Computed values

compound, system, method, remark, result
clean Ru(0001), "MoCl5 adsorbed on a full inhibitor layer of aniline (bound by aniline → C6H6N* + ½ H2; 1.9 per nm²), in-plane cell area 1.57 nm², pressure of the gas 10 Pa", transition-state theory on rev-vdW-DF2//r²SCAN+rVV10, "not checked against measurements; its electronic state is in doubt; the inhibitors move aside, over an unknown barrier; with estimated vibrations", "log10 of the equilibrium fractional coverage by the intact molecule, ignoring reactions (400 °C) 0.0"
"methylated amorphous SiO2 (a model of SiOCH), with 2.8 Si-CH3 and 1.4 OH per nm²", "acetylacetone (enol) adsorbed, 1.45 nm² cell, gas at 10 Pa", transition-state theory on ωB97M-V//r²SCAN+rVV10, not checked against measurements; one patch of a glass that a learned potential made; the slab may have a lower form, "log10 of the equilibrium fractional coverage by the intact molecule, ignoring reactions (250 °C) -5.9"
amorphous Si3N4 with 4.3 NH2 and 4.3 NH per nm², "bis(ethylbenzene)molybdenum adsorbed on a full inhibitor layer of butanal (bound by butanal → C4H8O*; 0.9 per nm²), 1.16 nm² cell, gas at 10 Pa", transition-state theory on rev-vdW-DF2//r²SCAN+rVV10, not checked against measurements; crowded by its periodic images; one patch of a glass that a learned potential made; the slab has a lower form; with estimated vibrations, "log10 of the equilibrium fractional coverage by the intact molecule, ignoring reactions (250 °C) -6.4"
clean W(110), "tetrakis(dimethylamido)hafnium adsorbed on a full inhibitor layer of 2,2,6,6-tetramethyl-3,5-heptanedione (enol) (bound by Hthd → C11H19O2* + ½ H2; 1.3 per nm²), less one molecule per cell,, in-plane cell area 1.48 nm², pressure of the gas 10 Pa", transition-state theory on rev-vdW-DF2//r²SCAN+rVV10, not checked against measurements; with estimated vibrations, "log10 of the equilibrium fractional coverage by the intact molecule, ignoring reactions (250 °C) 0.0"
pristine TiN(100), "pivalic acid adsorbed, in-plane cell area 1.16 nm², pressure of the gas 10 Pa", transition-state theory on r²SCAN+rVV10, not checked against measurements, "log10 of the equilibrium fractional coverage by the intact molecule, ignoring reactions (250 °C) -0.9"